With r2SCAN, we obtain for tetragonal tungsten disilicide (-2% [001] uniaxial strain) a density of states within about 0.2 eV of the Fermi energy of 0.067 states/eV per atom. With SevenNet-0 (machine-learned potential), we obtain for hexagonal WCo (P-6m2, No. 187) a bulk elastic modulus of 349 GPa. With LDA, we obtain for orthorhombic ZnAg3 (Cmmm, No. 65) a polycrystalline shear wave velocity of 1.823 km/s and an elastic Debye temperature θD of 246.1 K. With LDA, we obtain for orthorhombic MnFePtNi (Pmmm, No. 47) a total magnetic moment per atom of 1.09 μB per atom. With PW91, we obtain for hcp Ni (P63/mmc) (remark: without LO-TO splitting) a highest optical phonon frequency at Γ of 305 cm-1. With PBE0@PBE, we obtain for trigonal SnHfSi2O8 (P3m1, No. 156) a calculated bandgap of 5.57 eV. Calculations on SrAl2ZrO6 (P4/mmm) with PBE yield a cell volume per atom of 10.3 Å³ per atom. Calculations on trigonal Ag2CoAl (P3m1, No. 156) with revTPSS yield a density of states within about 0.2 eV of the Fermi energy of 0.542 states/eV per atom, a Fermi-surface average of vF of 4.450 10⁵ m/s and a spin polarization ratio near the Fermi energy of -32.60 %. With PBE, we obtain for BaNaP6 (Cm) (+3.38% shear strain between [001] and [010]) a density of states within about 0.2 eV of the Fermi energy of 0.191 states/eV per atom, an E(ε) − E(0) of 0.872 meV atom⁻¹ and a shear stress of 0.339 GPa. Calculations on Al5C3As (P63mc) with PBEsol yield a mass per unit volume of 3.359 g/cm3, a mean nearest-neighbour distance of 2.050 Å, a unit-cell parameter a of 3.440 Å, a unit-cell parameter c of 23.73 Å and a ⟨d⟩ from the As site to its 4 NNs of 2.365 Å. Calculations on Ti3Ta5C4 (P3m1) (-1.5% uniaxial strain along [0001]) with r2SCAN yield a cell volume per atom of 13.3 Å³ per atom. With PET-OMat-S (machine-learned potential), we obtain for rhombohedral PtPd4 (R-3m, No. 166) (uniaxially strained by +2% along [0001], zero transverse strain) an E(ε) − E(0) of 4.690 meV atom⁻¹ and a uniaxial tensile stress (negative in compression) of 4.757 GPa.